Simulation summary

Within MS2, Mg4Sb5As3 (P1) is found to have an energy of mixing from MgSb2 and MgAs2 in the Pna21 structure of 9.760 meV/atom.